compound, space group, case, functional, remark, result
BaMn2Ge2 (101) surface, "I4/mmm, no. 139", d_slab = 11.5 Å, HISS, -, N(E) within ~0.2 eV of EF 0.230 states/eV per atom; near-EF spin polarization 77.57 %; maximum local spin moment 4.105 μ_B
Pt2PdAl, "P4/mbm, no. 127", "neutral Pd on the Al site, 32-atom simulation cell, with respect to the elemental phases", hybrid DFT (HSE06), doubtful: it includes the strain energy of another functional's geometry, ΔEf 3.7 eV
Ta4Ir, I4/m, -, DFT (PBEsol), -, V/N 17 Å3/atom
6R-TaS2, R3m, "Ce substituting for Ta (site 2 of 2), 1 in 8", HISS, -, N(E) within ~0.4 eV of EF 0.438 states/eV per atom
Y2Fe3Al, P63/mmc, "neutral Al vacancy, 36-atom cell", PBEsol+DMFT, -, maximum PM-phase persistent d-shell moment 1.415 μ_B; largest unscreened (instantaneous) d-shell local moment 2.188 μ_B
B2 TiCo, Pm-3m, -, r2SCAN+rVV10, -, net magnetic moment of the simulation cell (spin only) 14.05 μ_B; maximum local spin moment 1.389 μ_B
KVCl6 (110) surface, "F-43m, no. 216", d_slab = 6.8 Å, HISS, -, calculated minimum direct band gap 2.570 eV
WReSe4, "Pmmn, no. 59", -, rVV10, -, V/N 21 Å3/atom